First-principles data

HgZn3Se3Te (space group P3m1), neutral Se vacancy (site 3 of 3), 32-atom cell, from the pure elements
functional: MACE-MPA-0 (machine-learned potential)
ΔE_f: 3.76 eV

Hf5 S7 Se3, Br substitutional on S (BrS) (site 6 of 7) in a sheet, substitution level 1/14
functional: DFT (PBEsol)
remark: doubtful
work function φ: 4.99 eV

HgS (mercuric sulfide) (space group Pmmn), (0 0 1)-oriented surface, film 12.4 angstroms in thickness
functional: DFT (PBEsol)
remark: doubtful: the cell's symmetry or starting geometry may have kept it from a lower structure
surface formation energy: 0.42 J/m2

CoMg4 (space group Pm-3m)
functional: LAK
enthalpy of formation: 0.50 eV atom⁻¹